LaRhO3 (lanthanum rhodate) (space group Pnma) by DFT-r2SCAN → modulus of rigidity 63.5 GPa, Young's modulus 171 GPa, Poisson's coefficient ν 0.35, crystal density 7.68 g/cm3, K 190 GPa, universal elastic anisotropy index 1.4; vs lab value: density 7.866 g/cm³ (perovskite, from unit-cell volume)
Ag9ZnGa2 (space group P4/mmm) by DFT-r2SCAN → DOS at the Fermi level 0.30 per eV per atom
CsTl4Cl5 (space group Immm) by r²SCAN+rVV10 → b-axis electron effective mass 0.45 m_0, electron effective mass along a 0.47 m_0, electron effective mass along [001] 0.87 m_0
popovite (Cu5O2(AsO4)2) by DFT-r2SCAN → average Cu Bader charge 1.23 e, average As Bader charge 2.81 e, average O Bader charge -1.18 e
LaPt2GaSi (space group P4/nmm) by DFT-r2SCAN → Re(ε) at 633 nm -2.9, imaginary part of the dielectric function at 633 nm 13
Rh3Sn (space group I4/mmm) by DFT-r2SCAN (remark: metallic, and in good metals electrons carry most of the heat) → carrier thermal conductivity at 300 K according to the Wiedemann–Franz law 14 W m-1 K-1, bulk modulus divided by modulus of rigidity 2.58, longitudinal sound velocity vL 5.36 km s⁻¹, shear-wave speed cs 2.71 km s⁻¹, mean sound velocity vm 3.04 km s⁻¹, Debye temperature (ΘD) 366 K, minimum phonon thermal conductivity 0.98 W m-1 K-1
Ca2MgZn3Si4 (space group P-4m2) by DFT-r2SCAN → Ca 3d partial density of states at the Fermi level per eV per Ca atom 0.13, Zn 3d partial density of states at the Fermi level per eV per Zn atom 0.014, Si 3p partial density of states at the Fermi level per eV per Si atom 0.32
MgCr2F12 (space group P-1) by r²SCAN+U+rVV10 → effective hole mass in the layer plane 11 m_0, density of states effective mass of holes 9.1 m_0, effective valence band density of states (300 K) 6.9e+20 cm^-3, valence-band separation Ev1 − Ev2 within the VBM spin channel 0.01 eV, magnitude of the VBM offset between spin channels 1.43 eV
V2CoRhGe2 (space group Pm) by DFT-r2SCAN → density of states effective mass for electrons 1.0 m_0, Nc at 300 K 2.5e+19 cm^-3, spacing of the two lowest CBs 0.00 eV, hole mass 2.1 m_0, density of states effective mass of holes 2.8 m_0, effective valence band density of states (300 K) 1.2e+20 cm^-3
Zr2Ir2Al (space group Immm) by DFT-r2SCAN → magnitude of the Al quadrupole coupling constant 17.6 MHz, maximum aluminum nuclear quadrupole resonance (NQR) frequency 4.91 MHz
RbInGa2I8 (space group P-3) by r²SCAN+rVV10 → formation energy -0.75 eV atom⁻¹
AsS2 (space group P2_1) by r²SCAN+rVV10 shifted to the HSE06 gap → calculated onset energy in excess of the band gap Eg 0.07 eV, photon energy at which the direct absorption coefficient reaches 10 μm⁻¹ 2.93 eV, direct-transition absorption coefficient α(589 nm) 0.77 per μm, η_max of an ideal 0.5 μm thick solar cell (direct transitions only) 17.8 %
La3NiPt (space group P21/m) by DFT-r2SCAN → net magnetization 0.009 T, spin polarisation at the Fermi level 13 %
V2MnGa2 (space group C2/m) by DFT-r2SCAN → volume per atom 14.0 Å³ per atom
MgZnMnSiO6 (space group Cmce) by r²SCAN+U shifted to the HSE06 gap → long-wavelength index of refraction 1.93, ε_inf 3.72, real part of the complex refractive index at 589 nm 1.99, long-wavelength birefringence 0.040, birefringence at 589 nm 0.032, Abbe number 20
CsYCr2O8 (space group P-3m1) by DFT-r2SCAN → energy above the convex hull 0.0 meV/atom, cohesive energy Ec 5.30 eV atom⁻¹, crystal density 3.18 g/cm3
AgAuCr2Se4 (space group P-6m2) by DFT-r2SCAN → average Ag Bader charge 0.28 e, average Au Bader charge 0.07 e, average Cr Bader charge 1.27 e, average Se Bader charge -0.72 e
BaAu5Ga2 (space group Immm) by DFT-r2SCAN → density of states at the Fermi level with spin-orbit coupling 0.37 per eV per atom
Rb4BiH (space group Cmcm) by r²SCAN+rVV10 → average atomic basin volume of rubidium from Bader analysis 33.8 Å³, average atomic basin volume of bismuth from Bader analysis 83.5 Å³, average atomic basin volume of hydrogen from Bader analysis 17.8 Å³
Rb2Nd2NpS6 (space group C2/m) by r²SCAN+rVV10 → nearest-neighbour Np–S distance 2.70 Å, nearest-neighbour Nd–S distance 2.84 Å, nearest-neighbour Rb–S distance 3.34 Å
BaAu3Ga2 (space group Cmcm) by DFT-r2SCAN → resistivity–mean free path product along the worst axis 31.2 ×10⁻¹⁶ Ω m²
Ca3Sc2(SeO3)6 (space group R-3c) by DFT-r2SCAN → energy above the convex hull 0.0 meV/atom, cohesive energy Ec 4.78 eV atom⁻¹, crystal density 3.75 g/cm3
Rh3PtIn4 (space group I4/mmm) by DFT-r2SCAN → 4d orbital population per Rh atom (occupied states) 8.5, occupied Rh 4d band center relative to the Fermi level -2.43 eV, 5d orbital population per Pt atom (occupied states) 9.1, occupied Pt 5d band center relative to the Fermi level -3.74 eV, 5s orbital population per In atom (occupied states) 0.9, occupied In 5s band center relative to the Fermi level -7.10 eV
Pd2Bi (space group I4/mmm) by DFT-r2SCAN → average atomic basin volume of palladium from Bader analysis 17.7 Å³, average atomic basin volume of bismuth from Bader analysis 20.4 Å³